DFT results

We ran PET-OMat-S (machine-learned potential) on tetragonal Zr2Co3NiSi4 [P-4m2, tetragonal] and found that its lowest optical phonon at the zone centre (negative if imaginary) is 109.0 cm⁻¹. We ran BLYP on trigonal Sr3Mg2Ag2Sb4 [P-3m1, trigonal] and found that its hole mass (harmonic mean over directions) is 0.099 m_e. We ran DFT-LDA on trigonal Ga2Al4N5P [P3m1, trigonal] and found that its formation energy is -1.09 eV per atom. When monoclinic Ag7Cu [C2/m, monoclinic] is calculated with SevenNet-0 (machine-learned potential), the formation energy is 0.04 eV per atom. We ran MACE-MPA-0 (machine-learned potential) on rhombohedral MgScAu4Zn2 [R3m, rhombohedral] (R3m ordering, 75% unlike pairs) and found that its bulk modulus is 94 GPa. When Y3Zn4Al2 [C2/m] is calculated with r2SCAN meta-GGA, the volume is 20.4 Å³ per atom. We ran HSE06 hybrid DFT on monoclinic Hf2Te [C2/m, monoclinic] and found that its calculated band gap is 0.00 eV. When YLu2TaO7 [Cmcm] (+0.75% biaxial strain in the (001) plane) is calculated with HSE06 hybrid DFT, the calculated band gap is 5.03 eV. We ran SevenNet-l3i5 (machine-learned potential) on monoclinic GdO2 [C2/m, monoclinic] and found that its volume is 13.8 Å³ per atom. When tetragonal CaC2 [I4/mmm, tetragonal] (-1.2% isotropic strain within the (110) plane) is calculated with WC (remark: doubtful), the mean electron effective mass is 0.42 electron masses. When tetragonal Ru3Ni2Cu [P4mm, tetragonal] (-2.25% isotropic strain within the (001) plane) is calculated with r2SCAN meta-GGA, the density of states within about 0.2 eV of the Fermi level is 1.162 states/eV per atom, the energy relative to the unstrained cell is 11.54 meV/atom and the mean in-plane stress, positive in tension is -7.069 GPa. When Y4P3Bi [Pm-3m] (at 2 GPa) is calculated with DFT (PBEsol), the volume is 23.5 Å³ per atom. When cubic Rb2SeI6 [Fm-3m, cubic] is calculated with DFT (PBEsol), the calculated smallest direct gap is 0.934 eV. We ran r2SCAN meta-GGA on rhombohedral NiRhF6 [R-3, rhombohedral] and found that its net magnetic moment is 0.38 μB per atom. When La3Cu3Sb4 [I-43d] is calculated with r2SCAN meta-GGA, the median energy of the optical transitions is 2.455 eV. We ran rev-vdW-DF2 on trigonal TiMo2S4Te2 [P3m1, trigonal] and found that its calculated band gap is 0.00 eV. We ran DFT-LDA on tetragonal In2CS [I-42d, tetragonal] and found that its volume is 20.1 Å³ per atom. We ran r²SCAN+rVV10 on tetragonal NbW4V5 [P4/mmm, tetragonal] and found that its volume is 14.5 Å³ per atom. When orthorhombic K2FeO4 [Cmcm, orthorhombic] is calculated with PET-OMat-S (machine-learned potential) (remark: without LO-TO splitting), the highest zone-center phonon frequency is 841 cm⁻¹. When post-aragonite CaCO3 is calculated with RS-DDH, the calculated band gap is 7.59 eV. When hexagonal Pt2SnSi2 [P63/mmc, hexagonal] is calculated with MACE-MPA-0 (machine-learned potential) (remark: without LO-TO splitting), the highest zone-center phonon frequency is 314 cm⁻¹. We ran DFT (PBEsol) on cubic CdGa7 [Fm-3m, cubic] and found that its density of states within about 0.2 eV of the Fermi level is 0.289 states/eV per atom. We ran PBEsol+U on cubic ordered Sr0.75Ca0.25O [Pm-3m, cubic] and found that its shear modulus (Hill average) is 63.23 GPa, its Young's modulus (Hill average) is 156.2 GPa, its elastic constant C11 is 193.1 GPa, its elastic constant C12 is 50.99 GPa and its elastic constant C44 is 58.51 GPa. We ran r2SCAN meta-GGA on orthorhombic Y2CrRu2 [Immm, orthorhombic] and found that its density of states within about 0.2 eV of the Fermi level is 0.831 states/eV per atom, its shear modulus (Hill average) is 36.58 GPa, its Young's modulus (Hill average) is 100.2 GPa, its Poisson's ratio (Hill average) is 0.370, its longitudinal speed of sound in a polycrystal is 4.888 km/s and its transverse speed of sound in a polycrystal is 2.220 km/s.